First-principles data

Ti₂ZrSi₃O₁₂ [P1] by PBEsol → TiSiO₄–ZrSiO₄ mixing energy (P2 endmembers as reference) 0.888 meV per atom
TiZr₂Si₃O₁₂ [P2] by PBEsol (remark: doubtful: it includes the strain energy of another functional's geometry) → TiSiO₄–ZrSiO₄ mixing energy (P2 endmembers as reference) -16.52 meV per atom